First-principles data

According to optB88-vdW, the neutral Sn_Ti defect in trigonal Zr3TiC2Sn2 (P3m1, no. 156) (32-atom cell, from the pure elements) (remark: doubtful: it includes the strain energy of another functional's geometry) has a formation energy of 4.10 eV.
At the HSE12 level, the (100) surface of PbCd4Te5 (Imm2) (6.9 Å film) shows an ionization energy of 5.46 eV.
According to DFT-r2SCAN, the Cu_Ru defect in cubic InRuNb6 (Pm-3, no. 200) (1 in 4) has a substitution energy of 1.58 eV.
According to DFT-HSE06, a neutral Ga-on-Al antisite (site 3 of 4) in Ga3Al4P6As (R3m) (56-atom cell, from the pure elements) (remark: doubtful: it includes the strain energy of another functional's geometry) has a formation energy of 0.45 eV.
According to DFT-PBEsol, a substitutional vanadium impurity at the scandium site (next to 2 C and 1 N) in monoclinic Sc4CNSe2 (P2/m, no. 10) (1 in 16) has a density of states within about 0.4 eV of the Fermi level of 0.309 states/eV per atom, a spin polarisation near the Fermi level of -2.17 %, a net spin moment of the cell of 0.535 μB and a largest spin moment on one atom of 0.502 μB.
According to DFT-r2SCAN, the (010) surface of K2PbSeTe (P21/m) (11.3 Å film) has an electron affinity of 2.50 eV.
At the r²SCAN+rVV10 level, monoclinic MnCd2SbO6 (C2/m, no. 12) (remark: not the ground state) shows a largest spin moment on one atom of 3.452 μB.
At the PET-OMAD-S (machine-learned potential) level, Zn2PSb2As (Cc) shows a volume of 24.9 Å³ per atom.